Calculated properties

Al2SiO5 [Cc] by r²SCAN -> G-modulus 160 GPa, elastic modulus 396 GPa [experimental value: Al2SiO5 (sillimanite, Pnma): shear modulus 95.1 GPa (single crystal, Voigt average from single-crystal constants, Brillouin scattering), Young's modulus 236 GPa (single crystal, isotropic average)]
NiPd2CuAu4 [P4/mmm] by PBEsol -> G-modulus 41 GPa, elastic modulus 115 GPa
Nb6Mn6ZnGaSi4 [P-62m] by r²SCAN -> G-modulus 96 GPa, elastic modulus 238 GPa
TiNbS [P4/nmm] by r²SCAN -> G-modulus 46 GPa, elastic modulus 111 GPa
TiMnSi4 [F222] by r²SCAN -> G-modulus 111 GPa, elastic modulus 261 GPa
V9In2Bi [P-3c1] by r²SCAN -> G-modulus 61 GPa, elastic modulus 153 GPa
Fe7Co3Al10 [P2/m] by PBEsol -> G-modulus 114 GPa, elastic modulus 286 GPa
Co2Mn2Si3PN8 [P-4] by r²SCAN -> G-modulus 100 GPa, elastic modulus 258 GPa
Fe4Ti3O12 [P1] by r2SCAN+U -> G-modulus 52 GPa, elastic modulus 139 GPa
ZrTi3CrMn3Fe4 [Cm] by r²SCAN -> G-modulus 82 GPa, elastic modulus 197 GPa
MgCdAs8 [P-1] by r2SCAN+rVV10 -> G-modulus 27 GPa, elastic modulus 70 GPa
zinc titanium nitride [Pna21] by r²SCAN -> G-modulus 61 GPa, elastic modulus 163 GPa
Mg4NiMn3O8 [C222] by r2SCAN+U -> G-modulus 100 GPa, elastic modulus 251 GPa
AgSbTe [P21/c] by r2SCAN+rVV10 -> G-modulus 18 GPa, elastic modulus 47 GPa
NiTh3N2 [Cmcm] by r²SCAN -> G-modulus 63 GPa, elastic modulus 165 GPa
K2VO(SeO4)2 [Cc] by r²SCAN -> G-modulus 13 GPa, elastic modulus 34 GPa